crystal; symmetry; case; theory; result
monoclinic HfO2; P21/c; Si on Hf's site next to Ta on Hf's site, charge 0, spin 1/2, about C1 symmetry, nucleus: O with 1 Si at 1.67 Å and 2 Hf at 2.11 to 2.17 Å, 1.67 Å from the atom with the most spin; PBEsol on HSE06 geometries; "isotropic ¹⁷O hyperfine coupling a -47.7 MHz; axial ¹⁷O hyperfine coupling b (A∥ = a + 2b) -8.81 MHz; quadrupole coupling eQVzz/h of ¹⁷O -2.75 MHz; net spin on the atom (in its Voronoi cell) 0.056 electrons"
alpha-Al₂O₃; R-3c; carbon-hafnium pair (C_O–Hf_Al), charge 0, spin 1/2, about C1 symmetry, nucleus: O with 4 Al at 1.86 to 1.97 Å, 2.63 Å from the atom with the most spin; DFT-HSE06; "isotropic ¹⁷O hyperfine coupling a -24.5 MHz; axial ¹⁷O hyperfine coupling b (A∥ = a + 2b) -5.48 MHz; quadrupole coupling eQVzz/h of ¹⁷O 2.19 MHz; field-gradient asymmetry η 0.39; net spin on the atom (in its Voronoi cell) 0.036 electrons; net s spin on the atom (in its PAW sphere) 0.003 electrons"
ordered Hf₀.₅Zr₀.₅O₂; Pc; lanthanum-vacancy pair (La_Hf–V_O), polar orthorhombic phase, Hf and Zr in alternate (001) planes, charge 0, spin 1/2, on the O site with 2 Hf and 1 Zr at a mean 2.11 Å, about C1 symmetry, nucleus: O with 2 Hf at 2.12 to 2.24 Å and 2 Zr at 2.15 to 2.20 Å, 2.2 Å from the atom with the most spin; DFT-HSE06; "isotropic ¹⁷O hyperfine coupling a -10.4 MHz; axial ¹⁷O hyperfine coupling b (A∥ = a + 2b) -1.42 MHz; quadrupole coupling eQVzz/h of ¹⁷O -1.23 MHz; field-gradient asymmetry η 0.28; net spin on the atom (in its Voronoi cell) 0.011 electrons; net s spin on the atom (in its PAW sphere) 0.001 electrons"